Calculated properties

According to PBE0-D3(BJ), gaseous AlH3(SMe2) has a shortest Al-H distance (centre to ligand) of 1.597 Å, a longest Al-H distance (centre to ligand) of 1.607 Å, a Al-S distance (centre to ligand) of 2.438 Å, an intrinsic atomic orbital charge on the central Al of 0.42 e and a Bader charge on the central Al of 2.23 e.